{"formula": "tetragonal Ba4Pt4In2SnPbGe8", "sg": "I4mm", "xc": "rev-vdW-DF2", "remark": "doubtful: it includes the strain energy of another functional's geometry", "energy of mixing ΔE_mix (reference states: Ba2Pt2InSnGe4 and Ba2Pt2InPbGe4, both in space group P4mm) [meV per atom]": 0.409}